Calculated properties

We ran r2SCAN meta-GGA on La₃Pt₄Y in P1̄ and found that its ΔHf is -1.3 eV atom⁻¹. We ran r2SCAN+rVV10 on Br₇In₂RbSn₂ in Imm2 and found that its ΔHf is -0.9 eV atom⁻¹.